{"formula": "diamond cubic silicon", "sg": "Fd-3m", "case": "H-Pt pair (H_i–Pt_Si), charge 0, spin 1/2, about Cs symmetry, nucleus: Si with 4 Si at 2.36 to 2.38 Å, 3.89 Å from the atom with the most spin, mean of 2 alike", "xc": "PBEsol on HSE06 geometries", "remark": "the isotropic part lacks core polarization", "isotropic HFCC of ²⁹Si [MHz]": -13.6, "b(²⁹Si) (A∥ = a + 2b) [MHz]": -2.65}